First-principles data

crystal  space group  system  functional  remark  density of states within about 0.2 eV of the Fermi energy [states/eV per atom]
CaYPt4Sn2  P-6m2  (11-20) surface, 9.0 Å film  r²SCAN  doubtful  0.431
HfPd2Si2  I4/mmm  (100) surface, 3.9 Å film  r²SCAN  -  0.402